Compound & Symmetry & Case & Method & Remark & Result \\
\hline
tetragonal rutile SnO2 & - & interstitial Cu diffusion, path: the lowest for long-range travel along one line, charge +2 & DFT-PBEsol & not checked against measurements & migration barrier 0.29 eV; migration volume (positive if pressure raises the barrier) 0.6 Å^3 \\
Ti2N & #136 & V_N–F complex & RPBE on rescaled r2SCAN geometries & not checked against measurements & log₁₀ c_v for 50% F trapping at 100 °C (c_v in vacancies per host atom) -9.5; log₁₀ c_v for 50% F trapping at 400 °C (c_v in vacancies per host atom) -5.2; log₁₀ c_v for 50% F trapping at 800 °C (c_v in vacancies per host atom) -3.2 \\
bixbyite In2O3 & - & C substituting for O (CO), charge +2, atom: In with 4 O at 2.05 to 2.21 Å and 1 C at 2.21 Å, 2.2 Å from the defect & DFT-r2SCAN & - & QTAIM atomic charge of In in the ground state 1.75 e; In Bader charge variation ΔQ with respect to the perfect lattice -0.19 e \\
the Cu adatom on Al-terminated θ-CuAl2(001) & - & ideal cut, lowest-energy termination & RPBE & not checked against measurements & effective formation energy at 300 °C relative to the stoichiometric bulk crystal 0.47 eV \\
single Ti_Al defect 1.1 Å beneath the Al-terminated Al3Ta(110) surface & - & - & RPBE on rescaled rev-vdW-DF2 geometries & the same calculation in rev-vdW-DF2 missed its lab check on pure metals & E_sub (Ti replacing Al, solid Ti and Al as references) 0.30 eV; impurity segregation energy, E(this site) − E(same site type 4.0 Å deep) 0.04 eV \\
F adsorbed on clean Si(100)-p(2×2) with tilted dimers, 3.4 atoms/nm² & - & reaction 1/2 F2(g) → F(surface), 1.18 nm² cell & rev-vdW-DF2//r2SCAN+rVV10 & r2SCAN+rVV10 missed its lab check on metals & mean ΔE_rxn from zero up to this coverage -4.59 eV; coverage-averaged reaction energy, 1.7 nm⁻² → this coverage -4.60 eV \\
ScAl3 & #221 & H atoms dispersed at random in the lattice interstices, 5.8 per 100 lattice sites, begun on the site that a DFT search chose & r2SCAN on PBEsol geometries & the interstitials may not be on their most stable site & approximate relative contribution of scandium to the PDOS at E_F 67 %; approximate relative contribution of aluminum to the PDOS at E_F 33 %; approximate relative contribution of hydrogen to the PDOS at E_F 0.0 % \\
aqueous-phase scission of the gallium–phosphorus bond in GaCl2(H2O)-PH2 (a molecular model for GaP) by HCl & - & 3 further explicit waters, etchant at 1 mol/L, its parts already together, a path on which the metal first binds the new group & ωB97M-V/SMD//B3LYP-D4 & this method missed its lab check; includes the metal's uptake of water; the metal may hold too few waters & ΔE_el(separated reactants → reactant complex) -48.1 kJ mol⁻¹; electronic energy of the first transition state relative to the separated reactants (H transfer) -5.4 kJ/mol; electronic energy of the first intermediate relative to the separated reactants (with the bond whole and no new group other than water on the metal) -37.7 kJ/mol; TS2 electronic energy referenced to the free reactants (Ga-Cl bond-forming step) -35.7 kJ mol⁻¹; second-intermediate electronic energy (bond not yet cleaved, incoming non-water group coordinated to the metal, zero at infinitely separated reactants) -67.3 kJ mol⁻¹; third-step (Ga–P bond scission) transition-state electronic energy relative to the reactants at infinite separation -66.8 kJ mol⁻¹ \\
Ca-doped t-Hf0.5Zr0.5O2 (P42/nmc) with 3.12% cation substitution, 1.56% charge-compensating and 1.56% uncompensated O vacancies per O site & - & stress-free, one quasi-random Zr16Hf15CaO62 cell & r2SCAN+rVV10 & not checked against measurements & theoretical bandgap energy (counting any defect levels) 1.6 eV \\
gaseous BH2(SiMe3) & - & name: (trimethylsilyl)borane & binary-encounter-Bethe (BEB) theory on Hartree-Fock orbitals with an ωB97M-V threshold & not checked against measurements & electron-impact ionisation rate coefficient for Maxwellian electrons at kT = 2 eV 3e-16 m³/s; electron-impact ionisation rate coefficient for Maxwellian electrons at kT = 3 eV 2.7e-15 m³/s; electron-impact ionisation rate coefficient for Maxwellian electrons at kT = 5 eV 1.9e-14 m³/s; electron-impact ionisation rate coefficient for Maxwellian electrons at kT = 10 eV 1e-13 m³/s \\
MoB & #141 & - & rev-vdW-DF2 & - & maximum phonon frequency without non-analytical term correction (NAC) 676 cm⁻¹; zero-point energy 0.071 eV per atom; S_vib at 298 K per mole of formula units 33.6 J/(mol K) \\
decomposition of surface-bound CH3O to HCHO* and H* on Ru/Si-terminated CsCl-type RuSi (110) & - & - & rev-vdW-DF2 & - & breaking C-H bond distance at the TS 1.69 Å; imaginary frequency of the transition state (magnitude, rigid slab) 740 cm⁻¹; Bader charge on the adsorbate in the transition state (net) -0.90 e; E_ZPE(TS) − E_ZPE(IS) -0.15 eV \\
pseudomorphic Ag on bare WC(0001), ending in W & - & - & DFT-PBEsol & the same calculation in r2SCAN+rVV10 missed its lab check on wetting & layer 1 addition energy per atom, relative to the equilibrium bulk metal (negative: wets) -0.42 eV; layer-resolved formation energy per atom, ML 2, relative to unstrained bulk metal -0.09 eV; layer-resolved formation energy per atom, ML 3, relative to unstrained bulk metal -0.07 eV; change in surface energy on adding the first monolayer, relative to the bulk metal -0.93 J/m²; binding energy per atom of the first monolayer relative to free atoms (positive = bound) 3.51 eV \\
InEt3 adsorbed on hydroxylated wurtzite ZnO(0001), with 5.6 bridging OH per nm² & - & coverage 0.92 per nm², intact & r2SCAN+rVV10 & the slab has an unscreened polarization field; at best metastable, as a reacted form is lower in r2SCAN+rVV10; a bond of the surface opens & net Bader charge of the adsorbate -0.11 e; vacuum level shift upon adsorption 1.32 eV \\
dissociation of gaseous BCl2(O2CH)⁺ into BCl(O2CH) and Cl⁺ & - & - & ωB97M-V//ωB97X-D3(BJ) & not checked against measurements & energy of dissociation at 0 K 6.84 eV \\
bare TiN(100) & - & reaction Hacac → C5H7O2* + H* (by C-H scission, with the H going to the surface's N; Hacac = acetylacetone (enol)), 1.16 nm² cell & r2SCAN+rVV10 & not checked against measurements & reaction energy with the products still adsorbed, referenced to the separated reactants -1.25 eV \\